Simulation summary

- Al3GaN3P (#8): HISS lowest q = 0 optical phonon frequency ν_opt (minus sign if imaginary) 154.3 1/cm
- As6C6Mn2Ru (#162): DFT (PBEsol) lowest q = 0 optical phonon frequency ν_opt (minus sign if imaginary) 12.96 1/cm